Computed values

Compound & Symmetry & System & Method & Remark & Result \\
\hline
intermetallic Hf₂Au₃Rh & P4mm, No. 99 & - & PBEsol & without LO-TO splitting & ω_max(Γ) 171 1/cm \\
intermetallic Al₂RuPd & Fm3̄m, No. 225 & - & HSE06 & without LO-TO splitting & ω_max(Γ) 326 1/cm \\
CaNi₂Si₂N & I4/mmm, No. 139 & - & MS-PBEl & - & mean density of states in a window of roughly ±0.2 eV centred on E_F 0.315 states/eV per atom \\
intermetallic Ni₂Li & P3̄m1, No. 164 & - & HISS & doubtful & magnetization M 0.54 μB/atom \\
hexagonal InFeO₃ & P6₃/mmc, No. 194 & - & WC & not the ground state & mean density of states in a window of roughly ±0.2 eV centred on E_F 0.597 states/eV per atom; spin polarization near the Fermi level 29.30 %; largest on-site spin moment 3.517 μB \\
MgK2ZnH4F2 & I4/mmm & - & PBEsol & doubtful & ε(0) 11.7 \\
TaNb₅As₂P₄ & P1, No. 1 & - & r²SCAN & - & maximum zone-centre vibrational frequency of the computational cell 390.7 1/cm; Nb₃AsP₂–Ta₃AsP₂ mixing energy (Fdd2 endmembers as reference) -0.852 meV atom⁻¹ \\
tantalum niobium arsenide (TaNb₃As₄) & C2, No. 5 & - & B3LYP & - & volume 18.0 Å3/atom \\
Na₄Be₄AsP₃ & I4mm, No. 107 & pressure: 3 GPa & r²SCAN & - & lowest zone-center optical phonon frequency (negative if imaginary) 146.4 1/cm; mean electronic dielectric constant ε_∞ 6.807; zero-frequency electronic refractive index (directional average) 2.609 \\
VNi5 & P4/mmm & - & MACE-MPA-0 (machine-learned potential) & - & isotropic shear modulus μ (Hill approximation) 78.59 GPa; aggregate Young's modulus Y (VRH) 208.4 GPa; elastic constant C11 328.5 GPa; elastic constant C12 94.40 GPa; elastic constant C13 168.1 GPa; elastic constant C33 280.3 GPa \\
MgNb₂O₂F₈ & C2/m, No. 12 & - & r²SCAN+D3(BJ) & - & D_calc 3.231 g/cc; mean nearest-neighbour distance 1.878 Å; unit cell dimension a 8.919 Å; b lattice parameter 6.645 Å; β angle of the conventional unit cell 118.0 degrees; average nearest-neighbor distance for niobium atoms 1.686 Å \\
lead germanide (PbGe₂) & P3̄m1, No. 164 & - & HSE06 & doubtful: it includes the strain energy of another functional's geometry & formation energy from the elements 0.21 eV per atom \\